Li3MgHg2 (space group P-3m1) by r2SCAN meta-GGA -> 5d-projected electron count per Hg site in the occupied bands 10, occupied Hg 5d band centre relative to EF -7.65 eV
C20H14O2S2 (space group #15) by r²SCAN+rVV10 -> 2p-projected electron count per C site in the occupied bands 2.8, band center ε_2p − E_VBM of occupied C states -4.98 eV, 1s-projected electron count per H site in the occupied bands 0.7, band center ε_1s − E_VBM of occupied H states -5.52 eV, 2p-projected electron count per O site in the occupied bands 4.6, band center ε_2p − E_VBM of occupied O states -3.44 eV
HfPd5Ag2 (space group #139) by r2SCAN meta-GGA -> 5d-projected electron count per Hf site in the occupied bands 2.7, occupied Hf 5d band centre relative to EF -3.46 eV, 4d-projected electron count per Pd site in the occupied bands 9.3, occupied Pd 4d band centre relative to EF -3.02 eV, 4d-projected electron count per Ag site in the occupied bands 9.8, occupied Ag 4d band centre relative to EF -4.64 eV
C28H30MnN6O8S2 (space group #2) by r²SCAN+rVV10 -> 2p-projected electron count per C site in the occupied bands 2.5, band center ε_2p − E_VBM of occupied C states -6.40 eV, 2p-projected electron count per O site in the occupied bands 4.5, band center ε_2p − E_VBM of occupied O states -5.32 eV, 3p-projected electron count per S site in the occupied bands 4.4, band center ε_3p − E_VBM of occupied S states -2.95 eV
RbNa2Hg2Br7 (space group #44) by r²SCAN+rVV10 -> 4p-projected electron count per Rb site in the occupied bands 6.0, band center ε_4p − E_VBM of occupied Rb states -9.64 eV, 5d-projected electron count per Hg site in the occupied bands 10, band center ε_5d − E_VBM of occupied Hg states -5.88 eV, 4p-projected electron count per Br site in the occupied bands 5.6, band center ε_4p − E_VBM of occupied Br states -1.66 eV
Ca2Rh6B (space group #225) by r2SCAN meta-GGA -> 4d-projected electron count per Rh site in the occupied bands 8.4, occupied Rh 4d band centre relative to EF -2.25 eV, 2p-projected electron count per B site in the occupied bands 2.4, occupied B 2p band centre relative to EF -4.46 eV
C9H14EuN3O10S3 (space group P-1) by r²SCAN+rVV10 -> 2p-projected electron count per N site in the occupied bands 3.6, band center ε_2p − E_VBM of occupied N states -3.56 eV, 1s-projected electron count per H site in the occupied bands 0.5, band center ε_1s − E_VBM of occupied H states -5.96 eV, 5d-projected electron count per Eu site in the occupied bands 1.1, band center ε_5d − E_VBM of occupied Eu states -4.17 eV
Ti12Al3Sn (space group #47) by r2SCAN meta-GGA -> 3d-projected electron count per Ti site in the occupied bands 2.9, occupied Ti 3d band centre relative to EF -1.27 eV, 3p-projected electron count per Al site in the occupied bands 2.8, occupied Al 3p band centre relative to EF -2.18 eV, 5s-projected electron count per Sn site in the occupied bands 1.3, occupied Sn 5s band centre relative to EF -8.34 eV
Ba2PrPaO6 (space group #14) by r2SCAN meta-GGA -> 5p-projected electron count per Ba site in the occupied bands 5.9, band center ε_5p − E_VBM of occupied Ba states -10.78 eV, 5d-projected electron count per Pr site in the occupied bands 1.3, band center ε_5d − E_VBM of occupied Pr states -2.05 eV, 6d-projected electron count per Pa site in the occupied bands 1.7, band center ε_6d − E_VBM of occupied Pa states -2.45 eV
Co4TeO8 (space group #2) by r²SCAN+U -> 2p-projected electron count per O site in the occupied bands 5.0, band center ε_2p − E_VBM of occupied O states -3.65 eV
rock-salt lithium bromide (space group #225) by r2SCAN meta-GGA -> 4p-projected electron count per Br site in the occupied bands 5.7, band center ε_4p − E_VBM of occupied Br states -1.29 eV
SrPdPtIn (space group #160) by r2SCAN meta-GGA -> 4d-projected electron count per Pd site in the occupied bands 9.5, occupied Pd 4d band centre relative to EF -2.79 eV, 5d-projected electron count per Pt site in the occupied bands 9.2, occupied Pt 5d band centre relative to EF -2.89 eV, 5s-projected electron count per In site in the occupied bands 1.3, occupied In 5s band centre relative to EF -6.04 eV